First-principles data

With DFT-HSE06, we obtain for ordered Ga₀.₂Al₀.₈P₀.₄Sb₀.₁As₀.₅ in No. 5 a density of 3.627 g/cm^3, a mean nearest-neighbour distance of 2.420 Å, a unit-cell edge length a of 5.629 Å, a lattice parameter b of 28.19 Å, a c lattice constant of 5.628 Å and an angle between the a and c axes of the conventional cell of 89.99 deg.
With DFT-r2SCAN, we obtain for Cu₄Hf₃SiGe in No. 174 a density of 10.86 g/cm^3, a mean nearest-neighbour distance of 2.483 Å, a unit-cell edge length a of 6.294 Å, a c lattice constant of 3.968 Å, a mean bond length at the Si site for 3-fold coordination of 2.397 Å and a mean bond length at the Ge site for 3-fold coordination of 2.468 Å.
Calculations on NiPd7Al8 in R3 with DFT-r2SCAN yield a density of 7.495 g/cm^3, a mean nearest-neighbour distance of 2.523 Å, a unit-cell edge length a of 6.849 Å, a c lattice constant of 16.68 Å, a mean bond length at the Pd site for 7-fold coordination of 2.597 Å and a mean bond length at the Ni site for 7-fold coordination of 2.539 Å.
Calculations on In₂AlPBi₂ in No. 119 with DFT-r2SCAN yield a density of 6.145 g/cm^3, a mean nearest-neighbour distance of 2.683 Å and a mean bond length at the Al site for 4-fold coordination of 2.737 Å.
Calculations on W2O3I2Br2 in P1 with r²SCAN+rVV10 yield a density of 6.253 g/cm^3, a mean nearest-neighbour distance of 2.214 Å, a unit-cell edge length a of 7.425 Å, a lattice parameter b of 8.385 Å, a c lattice constant of 9.089 Å and an average nearest-neighbor distance for iodine atoms of 2.758 Å.
Calculations on NiCu₃Zn₂Se₈ in No. 44 with DFT-r2SCAN yield a density of 6.124 g/cm^3, a mean nearest-neighbour distance of 2.363 Å, a unit-cell edge length a of 7.266 Å, a lattice parameter b of 7.345 Å, a c lattice constant of 10.28 Å and a mean bond length at the Zn site for 4-fold coordination of 2.554 Å.
With DFT-HSE06, we obtain for SnTeO₅ in No. 15 a density of 4.867 g/cm^3, a mean nearest-neighbour distance of 1.845 Å, a unit-cell edge length a of 6.996 Å, a lattice parameter b of 9.416 Å, a c lattice constant of 7.323 Å and an angle between the a and c axes of the conventional cell of 112.6 deg.
Calculations on CuCo₃Mo₄Nb₄Ti₄ in No. 215 with DFT-PBEsol yield a density of 8.405 g/cm^3, a mean nearest-neighbour distance of 2.658 Å, a unit-cell edge length a of 6.167 Å, a mean bond length at the Co site for 8-fold coordination of 2.664 Å and a mean bond length at the Cu site for 8-fold coordination of 2.690 Å.
With DFT-PBEsol, we obtain for Co₆Ru₃InMg₂C₃ in No. 12 a density of 8.277 g/cm^3, a mean nearest-neighbour distance of 2.069 Å, a unit-cell edge length a of 9.605 Å, a lattice parameter b of 5.361 Å, a c lattice constant of 6.679 Å and an angle between the a and c axes of the conventional cell of 92.70 deg.
With DFT-PBEsol, we obtain for Cu₅Rh₃ in No. 65 a density of 10.54 g/cm^3, a mean nearest-neighbour distance of 2.566 Å, a unit-cell edge length a of 7.263 Å, a lattice parameter b of 7.392 Å, a c lattice constant of 3.678 Å and a mean bond length at the Cu site for 12-fold coordination of 2.592 Å.
With DFT-HSE06, we obtain for Ba4Pd2TeS in Imma a density of 5.130 g/cm^3, a mean nearest-neighbour distance of 3.312 Å, a unit-cell edge length a of 9.419 Å, a lattice parameter b of 13.37 Å, a c lattice constant of 9.480 Å and a mean bond length at the S site for 6-fold coordination of 3.294 Å.
With DFT-HSE06, we obtain for Al₄P₂BiAs in No. 82 a density of 4.019 g/cm^3, a mean nearest-neighbour distance of 2.431 Å, a unit-cell edge length a of 5.735 Å, a c lattice constant of 11.40 Å, a mean bond length at the Bi site for 4-fold coordination of 2.665 Å and a mean bond length at the As site for 4-fold coordination of 2.488 Å.
With DFT-r2SCAN, we obtain for ordered MgHfSb₀.₅As₀.₅ in No. 63 a density of 7.733 g/cm^3, a mean nearest-neighbour distance of 2.821 Å, a unit-cell edge length a of 5.991 Å, a lattice parameter b of 14.43 Å, a c lattice constant of 5.986 Å and a mean bond length at the Sb site for 9-fold coordination of 2.980 Å.
With DFT-r2SCAN, we obtain for Nb3MoCoNiCu2 in Pmm2 a density of 8.899 g/cm^3, a mean nearest-neighbour distance of 2.588 Å, a mean bond length at the Co site for 14-fold coordination of 2.806 Å and a mean bond length at the Ni site for 14-fold coordination of 2.806 Å.
Calculations on A15 PtTa₃ with DFT-r2SCAN yield a density of 17.74 g/cm^3, a mean nearest-neighbour distance of 2.661 Å, a unit-cell edge length a of 5.169 Å and a mean bond length at the Ta site for 14-fold coordination of 3.004 Å.
Calculations on Ge₆AsNO₈F₆ in No. 146 with r²SCAN+rVV10 yield a density of 3.884 g/cm^3, a mean nearest-neighbour distance of 1.708 Å, a unit-cell edge length a of 11.30 Å, a c lattice constant of 8.886 Å, a mean bond length at the N site for 3-fold coordination of 1.265 Å and a mean bond length at the As site for 3-fold coordination of 1.728 Å.
With DFT-HSE06, we obtain for ordered CuAlSTe₀.₂₅Se₀.₇₅ in No. 6 a density of 4.243 g/cm^3, a mean nearest-neighbour distance of 2.329 Å, a unit-cell edge length a of 6.704 Å, a lattice parameter b of 7.820 Å, a c lattice constant of 6.742 Å and an angle between the a and c axes of the conventional cell of 108.8 deg.
With DFT-HSE06, we obtain for La2VAsO8 in I-4m2 a density of 4.893 g/cm^3, a mean nearest-neighbour distance of 1.827 Å, a unit-cell edge length a of 7.431 Å, a c lattice constant of 6.536 Å and a mean bond length at the La site for 8-fold coordination of 2.509 Å.
With DFT-r2SCAN, we obtain for Sr3PbCu2O6 in C2 a density of 6.564 g/cm^3, a mean nearest-neighbour distance of 2.141 Å, a unit-cell edge length a of 5.271 Å, a lattice parameter b of 12.69 Å, a c lattice constant of 5.271 Å and an angle between the a and c axes of the conventional cell of 96.06 deg.
Calculations on Cd₂Be₃MgSe₆ in No. 1 with DFT-HSE06 yield a density of 4.728 g/cm^3, a mean nearest-neighbour distance of 2.326 Å, a unit-cell edge length a of 6.857 Å, a lattice parameter b of 6.866 Å, a c lattice constant of 6.871 Å and a mean bond length at the Be site for 4-fold coordination of 2.275 Å.
Calculations on Sc₃LuCS₃ in No. 38 with DFT-r2SCAN yield a density of 5.069 g/cm^3, a mean nearest-neighbour distance of 2.462 Å, a unit-cell edge length a of 3.596 Å, a lattice parameter b of 10.35 Å, a c lattice constant of 7.360 Å and a mean bond length at the Sc site for 6-fold coordination of 2.577 Å.
Calculations on Ga₂NiIr₂Ti₃Si in No. 38 with DFT-r2SCAN yield a density of 9.745 g/cm^3, a mean nearest-neighbour distance of 2.510 Å, a unit-cell edge length a of 2.977 Å, a lattice parameter b of 12.20 Å, a c lattice constant of 7.079 Å and a mean bond length at the Ga site for 12-fold coordination of 2.762 Å.
With DFT-r2SCAN, we obtain for Pd3PtNi6 in Pm a density of 11.40 g/cm^3, a mean nearest-neighbour distance of 2.494 Å, a unit-cell edge length a of 6.339 Å, a lattice parameter b of 2.666 Å, a c lattice constant of 7.675 Å and an angle between the a and c axes of the conventional cell of 103.4 deg.
Calculations on GaBAl₆N₄As₄ in No. 1 with DFT-r2SCAN yield a density of 4.195 g/cm^3, a mean nearest-neighbour distance of 1.961 Å, a unit-cell edge length a of 6.597 Å, a lattice parameter b of 6.629 Å, a c lattice constant of 6.959 Å and an average nearest-neighbor distance for gallium atoms of 1.988 Å.